Formula & Space group & System & Method & Theoretical band gap [eV] \\
\hline
C2H8CdI2N4Se2 & P21/c, no. 14 & constrained to the C2H8CdI2N4S2 lattice & SG4 & 2.94 \\
Cr6NbGe6 & P6/mmm, no. 191 & - & r2SCAN & 0.00 \\